At the r²SCAN level, TiNbN2 (P4/mmm) shows an energy of formation of -1.52 eV/atom. According to r²SCAN, sodium vanadium oxide (Na2VO3) (C2/m) (element: O, face: (1 3 1)) has an energy of a vacancy of O in a face of 4.49 eV.